Simulation summary

According to GGA-PBEsol, CoRh4 (space group I4/m, tetragonal) has a volume per atom of 13 Å³ per atom. At the HSE level, a TlSbO4(1 0 0) slab (space group Cmmm, orthorhombic) (10.3 Å film) (remark: doubtful: it includes the strain energy of another functional's geometry) shows an E_surf of 2.0 J/m².